DFT results

formula	symmetry	measured	method	cohesive energy from auxiliary-field quantum Monte Carlo [eV atom⁻¹]	ratio of the correlation contribution to the total cohesive energy [%]
CuAlTe2	I-42d	-	AFQMC on cohesion (with the RPA's size correction)	3.466	46
Li2SrSiTe4	I-42m	-	AFQMC on cohesion (with the RPA's size correction)	3.41	38
β-SiC	-	cohesive energy = 6.15 eV per atom (zincblende)	AFQMC on cohesion (with the RPA's size correction)	6.47	31
tetragonal GaAlP$_{2}$	P$\bar{4}$m2	-	AFQMC on cohesion (with the RPA's size correction)	4.03	41.4